Compound & Symmetry & Case & Method & Remark & Electron work function [eV] \\
\hline
YNi$_{2}$Zn$_{4}$ & - & film, in (100) orientation,, about 10 Å thick (on the ordered crystal's own axes), with Ag for the outermost Zn & PBEsol & - & 4.24 \\
CaNbBi$_{2}$O$_{8}$ (0 1 0) & No. 65 & 3.6 Å film & mTASK & - & 4.41 \\
V$_{5}$Cr$_{4}$Ni (1 1 0) & No. 123 & 4.1 Å film & BLYP & - & 3.85 \\
MnGa$_{3}$ (1 0 0) & No. 136 & 15.4 Å film & PBEsol & - & 4.16 \\
LaNbPO & P4/nmm & (100) surface, 10.0 Å film & HSE06 & - & 3.41 \\
Sc$_{4}$In$_{2}$O (0 0 1) & No. 139 & 7.5 Å film & r2SCAN+D3(BJ)-ATM & - & 3.67 \\
Hf$_{3}$Ti$_{2}$In (0 1 0) & No. 65 & 13.2 Å film & LDA & - & 3.60 \\
PdAuCuSn$_{2}$ (11$\bar{2}$0) & No. 156 & 8.8 Å film & PBEsol & - & 4.54 \\
W$_{2}$CoNi (0 1 0) & No. 12 & 4.2 Å film & HSE06 & doubtful & 3.92 \\
V$_{3}$GaC (1 1 0) & No. 63 & 11.3 Å film & HSE12 & - & 3.62 \\
Sc$_{4}$RuPd$_{3}$ (1 1 0) & No. 123 & 6.8 Å film & r2SCAN & - & 3.89 \\
Fe$_{3}$CoPt$_{4}$ (1 1 0) & No. 123 & 9.5 Å film & HISS & doubtful: the cells may be in different spin or electronic states, so their differences needn't come from the stated change & 4.64 \\